r²SCAN predicts that one impact of a neutral 25 eV Kr atom on bare (100) face of Si with tilted dimers in p(2×2) periodicity (normal incidence, aimed 0.1 Å from the topmost Si atom, impact parameters 0.10 Å to top-layer Si and 1.82 Å to Si lying 1.4 Å below the top, slab temperature 0 K) (remark: not checked against measurements; not converged with the k-mesh; one trajectory, not a mean) has a net impact-induced energy change after slab relaxation, counting departed species at rest and taking the unimpacted slab plus free projectile as zero of 3.80 eV.

r2SCAN+rVV10 on r2SCAN geometries predicts that one impact of a neutral 50 eV Ar atom on amorphous SiO2 with 1.4 free OH per nm² (incident along the normal, aimed at a point 0.1 Å from the highest Si atom, on a line that passes 1.28 Å from O at the top and 1.96 Å from H 0.1 Å above the top, slab at 0 K) (remark: not checked against measurements; the slab is thin for this impact; one trajectory, not a mean; a learned potential made the glass) has a net impact-induced energy change after slab relaxation, counting departed species at rest and taking the unimpacted slab plus free projectile as zero of 4.80 eV.